Calculated properties

At the r²SCAN+rVV10 level, the (110) surface of chalcopyrite BeSnAs2 [I-42d] (11.9 Å film) shows an IP of 5.16 eV.
According to GLLB-SC, α-GaTe has an average electron effective mass of 0.24 m0.
According to PET-OMat-S (machine-learned potential), the (010) surface of Ni3P2Cl2 [No. 12] (7.9 Å thick film) has a surface formation energy of 0.40 J/m2.
According to PET-MAD-S 1.6+D3(BJ) (machine-learned potential), ordered In0.75Ga0.25P [No. 215] has a VRH shear modulus G of 35.25 GPa, a polycrystalline Young's modulus (Hill) of 90.58 GPa, a mixing energy relative to InP and GaP in the F-43m structure of 17.47 meV/atom, a Poisson's ratio from the Hill-averaged bulk and shear moduli of 0.285, a Vickers hardness (empirical model) of 5.323 GPa and a longitudinal wave speed c_L in a polycrystal of 5.008 km s⁻¹.
At the PBE level, Nb2CN [No. 166] shows a cell length a of 3.154 Å, a cell parameter along the c axis of 15.50 Å, a calculated density of 7.900 g/cm3, a mean nearest-neighbour distance of 2.206 Å and a minimum distance between any two atoms of 2.178 Å.
According to PBEsol, CrMo2NbN4 [No. 187] has a cell length a of 2.816 Å and a cell parameter along the c axis of 11.09 Å.
According to PBEsol, the (001) surface of fcc Co (19.3 Å thick film) has a work function φ of 4.77 eV. In experiments on Co (fcc, Fm-3m), the work function is 5 eV.
At the PBEsol level, the (010) surface of Ti2Nb3CN4 [Immm] (6.5 Å film) shows a mean nearest-neighbour distance of 2.089 Å, a slab thickness d between the centres of the outermost atoms of 4.547 Å and a minimum distance between any two atoms of 1.993 Å.
At the PBEsol level, the neutral Cu interstitial (Cu(i)) in ordered Cd0.5Zn0.5Te [No. 156] (36-atom supercell) shows a largest atomic shift in the host crystal of 0.082 Å.
According to MEAM (force field), the (10-10) surface of wurtzite AlN [No. 186] (10.8 Å thick film) has a surface formation energy of 1.61 J/m2.
At the PBE0@PBE level, the (010) surface of ordered Sn0.5Si0.5O2 [No. 65] (6.5 Å thick film) shows an electron affinity (EA) of 5.35 eV.
According to PBE, the (010) surface of CoFe [No. 65] (16.2 Å thick film) has a magnetization M of 2.21 μB/atom.